DFT results

- CoIr in Pmmn: r²SCAN resistivity times mean free path along worst axis 11.7 ×10⁻¹⁶ Ω m²
- Y4Co2Ga5 in P2/m: r²SCAN resistivity times mean free path along worst axis 43.2 ×10⁻¹⁶ Ω m²
- Ca2Pd4GeSb3 in P-4m2: r²SCAN resistivity times mean free path along worst axis 18.7 ×10⁻¹⁶ Ω m²
- Ti2TaCo3 in Imma: r²SCAN resistivity times mean free path along worst axis 15.0 ×10⁻¹⁶ Ω m², spin polarisation of current 22 %